Computed values

the gas-phase dissociative electron attachment e⁻ + CF3SO3H → CF3SO2⁻ + OH, parent molecule: trifluoromethanesulfonic acid by PBE0-D3(BJ)//ωB97X-D3(BJ) (remark: not checked against measurements) → E<sub>th</sub> (thermochemical, 0 K) 0.36 eV
gas-phase EI fragmentation pathway RhClBr + e⁻ → RhBr + Cl⁺ + 2e⁻ by PBE0-D3(BJ)//ωB97X-D3(BJ) (remark: not checked against measurements) → E<sub>th</sub> (thermochemical, 0 K) 16.12 eV
the gas-phase dissociative ionization e⁻ + CdH2 → CdH + H⁺ + 2 e⁻ by B2GP-PLYP-D3(BJ)//ωB97X-D3(BJ) (remark: not checked against measurements) → E<sub>th</sub> (thermochemical, 0 K) 16.51 eV
F-loss channel forming CH<sub>3</sub>CFCF<sub>3</sub>⁻ in DEA to gaseous CF<sub>3</sub>CF<sub>2</sub>CH<sub>3</sub>, parent molecule: 1,1,1,2,2-pentafluoropropane by CCSD(T)//ωB97X-D3(BJ) (remark: not checked against measurements) → E<sub>th</sub> (thermochemical, 0 K) 3.80 eV
gas-phase dissociative ionization e⁻ + GeCl2(NMe3) → GeCl2 + NMe3⁺ + 2 e⁻ by PBE0-D3(BJ)//ωB97X-D3(BJ) (remark: not checked against measurements) → E<sub>th</sub> (thermochemical, 0 K) 8.72 eV
gas-phase dissociative electron attachment e⁻ + ZnEt2(OMe2) → ZnEt(OMe2)⁻ (as loosely held pieces) + C2H5 by ωB97M-V//ωB97X-D3(BJ) (remark: not checked against measurements) → E<sub>th</sub> (thermochemical, 0 K) 2.14 eV
electron-induced fragmentation of a free ZrCl<sub>3</sub>(NC<sub>4</sub>H<sub>8</sub>) molecule into ZrCl<sub>3</sub> + NC<sub>4</sub>H<sub>8</sub>⁺ + 2e⁻ with the ion in a rearranged structure, ligand: pyrrolidino by PBE0-D3(BJ)//ωB97X-D3(BJ) (remark: not checked against measurements) → E<sub>th</sub> (thermochemical, 0 K) 9.02 eV
gas-phase dissociative electron attachment e⁻ + iBu → iPr + CH2⁻, parent molecule: isobutyl radical by r²SCAN-D4//ωB97X-D3(BJ) (remark: not checked against measurements) → E<sub>th</sub> (thermochemical, 0 K) 3.28 eV
gas-phase dissociative ionization e⁻ + Cu(NEtMe) → Cu + NEtMe⁺ (rearranged) + 2 e⁻ by r²SCAN-D4//ωB97X-D3(BJ) (remark: not checked against measurements) → E<sub>th</sub> (thermochemical, 0 K) 7.31 eV
electron-induced dipolar dissociation of gaseous TeF<sub>3</sub> into F⁻ and TeF<sub>2</sub>⁺ by B2GP-PLYP-D3(BJ)//ωB97X-D3(BJ) (remark: not checked against measurements) → E<sub>th</sub> (thermochemical, 0 K) 9.07 eV
gas-phase dissociative attachment (e + C<sub>2</sub>F<sub>5</sub>CN → CN + C<sub>2</sub>F<sub>5</sub>⁻), parent molecule: pentafluoropropionitrile by ωB97M-V//ωB97X-D3(BJ) (remark: not checked against measurements) → E<sub>th</sub> (thermochemical, 0 K) 3.04 eV
the gas-phase ion-pair formation e⁻ + [AlI3]2 → AlI3⁺ + AlI3⁻ + e⁻ by r²SCAN-D4//ωB97X-D3(BJ) (remark: not checked against measurements) → E<sub>th</sub> (thermochemical, 0 K) 8.30 eV